First-principles data

| Compound | Symmetry | Case | Functional | Remark | Result |
|---|---|---|---|---|---|
| orthorhombic CeIrSb(010) slab | Pnma, No. 62 | 6.8 Å thick film | r2SCAN meta-GGA | - | electron affinity 3.48 eV |
| monoclinic Sn6Te5 | C2/m, No. 12 | - | MS0 | doubtful: it includes the strain energy of another functional's geometry | energy of formation -0.09 eV per atom |
| tetragonal TiW2(001) slab | I4/mmm, No. 139 | 9.5 Å thick film | r2SCAN meta-GGA | - | density of states within about 0.2 eV of the Fermi level 1.501 states/eV per atom |
| hexagonal RuAl6Si2(10-10) slab | P-62m, No. 189 | 17.5 Å thick film | PET-OMAD-S (machine-learned potential) | - | surface energy 1.00 J/m² |
| hexagonal W2MoN3 | P-6m2, No. 187 | neutral point defect V_Mo, cell size N_atoms = 24 | DFT (PBEsol) | - | mean outward shift of the defect site's first shell of neighbours 0.015 Å; largest shift of a host atom 0.085 Å |
| hexagonal FeCoSi | P-62m, No. 189 | - | PBEsol+DMFT | - | largest lasting moment of a d shell in the paramagnet 1.555 μB; largest instantaneous moment of a d shell 2.151 μB; mass enhancement of the quasiparticles 3.009 |
| monoclinic ordered Cd0.8Hg0.2S0.8Se0.2(010) slab | Cm, No. 8 | 6.2 Å thick film | SOGGA | - | electron affinity 4.17 eV |
| tetragonal ordered In0.25Al0.75As | P-4m2, No. 115 | neutral point defect In_As (site 2 of 5), vs. pure elements, 32 atoms/cell | DFT (PBEsol) | - | defect formation energy 2.48 eV |